Simulation summary

We ran rev-vdW-DF2//r2SCAN+rVV10 on the reaction O-SiH(NMe2)2* → O-SiH2(NMe2)* + MeN=CH2 (β-hydride elimination; following O-H* + SiH(NMe2)3 → O-SiH(NMe2)2* + HNMe2; the grafted Si is bonded to one O of the surface) on α-cristobalite SiO2(101) with 4.9 single silanols per nm² (1.63 nm² cell) (remark: not checked against measurements; a lower path may exist) and found that its activation energy barrier (Ea) is 2.94 eV and its ΔE‡_rev (adsorbed products) is 1.42 eV. When the etch step (*Si)2(*SiH)SiH + HF(g) → (*Si)2(*SiH)SiF + H2(g) (HF replacing H) on (2×1)-reconstructed Si(100) carrying one H on every dimer atom (1.18 nm² cell) is calculated with ωB97M-V//r2SCAN+rVV10 (remark: r2SCAN+rVV10 missed its lab check on barriers), the forward activation barrier starting from the adsorbed reactant is 1.50 eV, the TS energy relative to separated reactants is 1.29 eV, the barrier for the reverse step, starting from the adsorbed products is 2.30 eV and the max_(i<j) (Ej − Ei) along the reaction path, including desorption is 1.50 eV.